Formula, Space group, Case, Functional, Remark, Result
monoclinic AuLa2Te4, #11, -, r2SCAN+rVV10, -, zz component of the Au electric-field-gradient tensor in its principal axis system 16.1 ×10²¹ V/m²; Au-site field-gradient asymmetry parameter 0.41; magnitude of the Au quadrupole coupling constant 213 MHz; highest Au NQR frequency 109 MHz
Ti2RuIr, P4/mmm, 193Ir Mössbauer spectrum, r2SCAN, -, QS(Ir) -1.67 mm/s; zz component of the Ir electric-field-gradient tensor in its principal axis system -10.8 ×10²¹ V/m²; Ir-site field-gradient asymmetry parameter 0.00
orthorhombic Mg2Ca3Ba2, #65, -, r2SCAN, -, shortest Ca–Mg bond length 3.41 angstrom; shortest Ba–Mg bond length 3.80 angstrom; smallest calcium–calcium separation d_min 3.87 angstrom
orthorhombic Al2AuSr, #63, -, r2SCAN, -, magnitude of the Au quadrupole coupling constant 141 MHz; highest Au NQR frequency 78.6 MHz
rhombohedral InCuS2, #160, p-type conduction, HSE06 + spin-orbit coupling, -, thermoelectric power at room temperature and a carrier density of 1e+18 cm⁻³ -32 μV/K; thermoelectric power at room temperature and a carrier density of 1e+19 cm⁻³ 98 μV/K; thermoelectric power at room temperature and a carrier density of 1e+20 cm⁻³ 150 μV/K; thermoelectric power at room temperature and a carrier density of 1e+21 cm⁻³ 49 μV/K
tetragonal InMnCl2F, #123, -, r2SCAN + spin-orbit coupling, -, magnetocrystalline anisotropy K 0.039 MJ/m³; magneto-crystalline anisotropy energy E_MCA 0.027 meV per magnetic atom
tetragonal TaTiSr2O6, #123, -, r2SCAN, -, Néel point 219 K
hexagonal Ir6MnV, #187, -, r2SCAN + spin-orbit coupling, -, magnetocrystalline anisotropy K 1.89 MJ/m³; magneto-crystalline anisotropy energy E_MCA 1.3 meV per magnetic atom
tetragonal IrLiSb, #129, -, r2SCAN, -, magnitude of the Ir quadrupole coupling constant 107 MHz; highest Ir NQR frequency 53.5 MHz
tetragonal PtIr2V, #123, -, r2SCAN, -, magnitude of the Ir quadrupole coupling constant 101 MHz; highest Ir NQR frequency 51.2 MHz; zz component of the Pt electric-field-gradient tensor in its principal axis system -2.08 ×10²¹ V/m²; Pt-site field-gradient asymmetry parameter 0.00
hexagonal PdCo3Sc2, #194, -, r2SCAN + spin-orbit coupling, -, m_L(Sc) with spins along the c direction -0.012 Bohr magnetons; m_orb(Sc) for M ∥ a -0.012 Bohr magnetons; m_orb(Pd) for M ∥ a 0.003 Bohr magnetons
monoclinic AuSr2P, #11, -, HSE06 + spin-orbit coupling, -, intrinsic Seebeck coefficient at 600 K with DOS scattering -874 μV/K; intrinsic Seebeck coefficient at 900 K with DOS scattering -609 μV/K
cubic NbHf3O, #221, "V_{Nb}^{0} center, Nb-rich", r2SCAN, ends as Hf on Nb's site beside a vacancy of Hf, defect formation energy 1.93 eV
cubic AlRhCoZr, #216, -, r2SCAN + spin-orbit coupling, -, m_L(Rh) with spins along the c direction 0.014 Bohr magnetons
MgRh2Ir, Cmmm, 193Ir Mössbauer spectrum, r2SCAN, -, QS(Ir) 0.89 mm/s; zz component of the Ir electric-field-gradient tensor in its principal axis system 5.37 ×10²¹ V/m²; Ir-site field-gradient asymmetry parameter 0.71
monoclinic WV3Se8, #8, -, r2SCAN+rVV10 shifted to the HSE06 gap, -, direct absorption onset at α = 10 μm⁻¹ 1.25 eV